Calculated properties

With DFT (r2SCAN), we obtain for tetragonal YPdAu (#107) an Y 4d orbital occupancy per atom of 2.1, a mean energy of the filled yttrium 4d states measured from the Fermi level of -2.56 eV, a Pd 4d orbital occupancy per atom of 9.4, a mean energy of the filled palladium 4d states measured from the Fermi level of -2.55 eV, an Au 5d orbital occupancy per atom of 9.6 and a mean energy of the filled gold 5d states measured from the Fermi level of -4.71 eV.

With r2SCAN+rVV10, we obtain for tetragonal CuSnOS (#129) a mean Bader atomic volume of copper of 14.1 Å^3, a mean Bader atomic volume of tin of 28.1 Å^3, a mean Bader atomic volume of oxygen of 11.8 Å^3 and a mean Bader atomic volume of sulfur of 25.0 Å^3.

Calculations on monoclinic Cu11Mg4O15 (#6) with DFT (r2SCAN) yield a valence-band separation Ev1 − Ev2 within the VBM spin channel of 0.03 eV.

Calculations on ZrTi2Zn9 (R-3m) with DFT (r2SCAN) yield a Zr 4d orbital occupancy per atom of 3.7, a mean energy of the filled zirconium 4d states measured from the Fermi level of -1.87 eV, a Ti 3d orbital occupancy per atom of 3.2, a mean energy of the filled titanium 3d states measured from the Fermi level of -1.27 eV, a Zn 3d orbital occupancy per atom of 10 and a mean energy of the filled zinc 3d states measured from the Fermi level of -7.71 eV.

With DFT (r2SCAN), we obtain for tetragonal Ti4Mn3Ru (#123) a ΔEf of -0.31 eV atom⁻¹.

Calculations on tetragonal YRh4In3 (#123) with DFT (r2SCAN) yield an average net Bader charge per Y atom of 1.65 e, an average net Bader charge per Rh atom of -0.82 e and an average net Bader charge per In atom of 0.55 e.

With DFT (r2SCAN), we obtain for orthorhombic CuMnPtS4 (#74) an average net Bader charge per Cu atom of 0.60 e, an average net Bader charge per Mn atom of 1.33 e, an average net Bader charge per Pt atom of 0.55 e and an average net Bader charge per S atom of -0.62 e.

Calculations on monoclinic Cd(H2PO4)2·2H2O (#14) with r2SCAN+rVV10 yield an energy above the convex hull of 0.0 meV per atom, a crystal binding energy relative to isolated atoms of 4.24 eV atom⁻¹ and a mass per unit volume of 2.87 g/cm3. As measured, Cd(H2PO4)2(H2O)2 (triclinic) has a density of 2.74 g/cm³ (288 K).

With r2SCAN+U, we obtain for rhombohedral GdCrF6 (#148) a magnetization M of 0.50 μB per atom.

Calculations on rhombohedral La4Zn3In (#166) with DFT (r2SCAN) yield a L* of 83, a color coordinate a* of -4, a colour coordinate b* of 1 and a chroma in the CIE L*a*b* colour space of 4.

Calculations on orthorhombic BiSc2RuO8 (#65) with DFT (r2SCAN) yield a ΔEf of -2.17 eV atom⁻¹.

With r2SCAN+rVV10, we obtain for triclinic C3H3N7O3 (#2) a hole effective mass at 3° from [011] of 1.6 m_e, a hole effective mass at 14° from [01−1] of 18 m_e and an effective mass of holes at 11° to the bc-plane normal of 31 m_e.